Simulation summary

At the r²SCAN level, MgCo2Ge (Fm-3m) shows a colour CIELAB (L*) of 79, a colour CIELAB (a*) of -3, a colour CIELAB (b*) of 8 and a colour CIELAB (C*) of 9. According to r²SCAN, tetragonal cobalt germanide (Co$_5$Ge$_7$) (No. 107) has a colour CIELAB (L*) of 74, a colour CIELAB (a*) of 0.00, a colour CIELAB (b*) of 2 and a colour CIELAB (C*) of 2. According to r²SCAN, Pd3Ag4Au2 (C2/m) has a colour CIELAB (L*) of 81, a colour CIELAB (a*) of 1, a colour CIELAB (b*) of 4 and a colour CIELAB (C*) of 4. At the r²SCAN level, monoclinic Hf-Zr-Ti compound Hf$_2$Zr$_2$Ti$_3$ (No. 12) shows a colour CIELAB (L*) of 81, a colour CIELAB (a*) of 2, a colour CIELAB (b*) of 1 and a colour CIELAB (C*) of 2. According to r²SCAN, hexagonal Fe-Pd compound FePd$_3$ (No. 194) has a colour CIELAB (L*) of 85, a colour CIELAB (a*) of 0.00, a colour CIELAB (b*) of 3 and a colour CIELAB (C*) of 3. According to r²SCAN+U, K3MnRe2O9 (P-3m1) has a colour CIELAB (L*) of 48, a colour CIELAB (a*) of 1, a colour CIELAB (b*) of -15 and a colour CIELAB (C*) of 15. According to r²SCAN, orthorhombic Sr-Pd-Ag-Al compound Sr$_2$PdAgAl$_4$ (No. 38) has a colour CIELAB (L*) of 73, a colour CIELAB (a*) of 3, a colour CIELAB (b*) of -3 and a colour CIELAB (C*) of 4. According to r²SCAN, tetragonal Rh-Ir-Pt compound Rh$_{12}$IrPt$_3$ (No. 123) has a colour CIELAB (L*) of 92, a colour CIELAB (a*) of 0.00, a colour CIELAB (b*) of 3 and a colour CIELAB (C*) of 3. At the r²SCAN level, monoclinic V-W-Cr compound V$_2$W$_2$Cr (No. 12) shows a colour CIELAB (L*) of 81, a colour CIELAB (a*) of -1, a colour CIELAB (b*) of 2 and a colour CIELAB (C*) of 2. According to r²SCAN, cubic Hf (hafnium) (No. 225) has a colour CIELAB (L*) of 77, a colour CIELAB (a*) of 6, a colour CIELAB (b*) of 9 and a colour CIELAB (C*) of 11. At the r²SCAN level, orthorhombic V-Ru-Pd compound VRuPd (No. 36) shows a colour CIELAB (L*) of 84, a colour CIELAB (a*) of 1, a colour CIELAB (b*) of 0.00 and a colour CIELAB (C*) of 1. According to r²SCAN+rVV10, tetragonal copper magnesium indium telluride (CuMgIn$_2$Te$_4$) (No. 121) has a colour CIELAB (L*) of 60, a colour CIELAB (a*) of -1, a colour CIELAB (b*) of 1 and a colour CIELAB (C*) of 1. According to r²SCAN, PrSi (Pnma) has a colour CIELAB (L*) of 73, a colour CIELAB (a*) of -1, a colour CIELAB (b*) of 0.00 and a colour CIELAB (C*) of 1. According to r²SCAN, PuRh2Au (P4/mmm) has a colour CIELAB (L*) of 76, a colour CIELAB (a*) of -2, a colour CIELAB (b*) of -6 and a colour CIELAB (C*) of 6. At the r²SCAN level, monoclinic S$_2$TeTi$_2$ (No. 11) shows a colour CIELAB (L*) of 66, a colour CIELAB (a*) of -1, a colour CIELAB (b*) of -1 and a colour CIELAB (C*) of 1. At the r²SCAN level, hexagonal Sc-Cr-Ga compound Sc$_2$CrGa$_3$ (No. 194) shows a colour CIELAB (L*) of 76, a colour CIELAB (a*) of 1, a colour CIELAB (b*) of 1 and a colour CIELAB (C*) of 1. According to r²SCAN, NaPtF6 (R-3) has a colour CIELAB (L*) of 47, a colour CIELAB (a*) of -10, a colour CIELAB (b*) of 0.00 and a colour CIELAB (C*) of 10. At the r²SCAN level, orthorhombic Sc-Au compound ScAu$_5$ (No. 65) shows a colour CIELAB (L*) of 75, a colour CIELAB (a*) of 11, a colour CIELAB (b*) of 6 and a colour CIELAB (C*) of 13. According to r²SCAN, orthorhombic yttrium palladium silicide (Y$_3$Pd$_5$Si) (No. 74) has a colour CIELAB (L*) of 75, a colour CIELAB (a*) of 2, a colour CIELAB (b*) of 6 and a colour CIELAB (C*) of 7. At the r²SCAN level, MgAu2In2 (Pmmn) shows a colour CIELAB (L*) of 84, a colour CIELAB (a*) of 2, a colour CIELAB (b*) of 1 and a colour CIELAB (C*) of 3. At the r²SCAN level, LaAg4Al8 (I4/mmm) shows a colour CIELAB (L*) of 85, a colour CIELAB (a*) of 1, a colour CIELAB (b*) of -1 and a colour CIELAB (C*) of 1. At the r²SCAN level, hexagonal Nb-Mn-Al compound Nb$_6$MnAl$_2$ (No. 189) shows a colour CIELAB (L*) of 80, a colour CIELAB (a*) of 1, a colour CIELAB (b*) of 0.00 and a colour CIELAB (C*) of 1. At the r²SCAN level, orthorhombic Zr-Cu-Ga compound Zr$_2$Cu$_2$Ga (No. 71) shows a colour CIELAB (L*) of 79, a colour CIELAB (a*) of -1, a colour CIELAB (b*) of 11 and a colour CIELAB (C*) of 11. At the r²SCAN level, tetragonal Sr-Pt-In-Sn compound Sr$_2$Pt$_3$InSn$_4$ (No. 115) shows a colour CIELAB (L*) of 78, a colour CIELAB (a*) of -5, a colour CIELAB (b*) of 9 and a colour CIELAB (C*) of 10.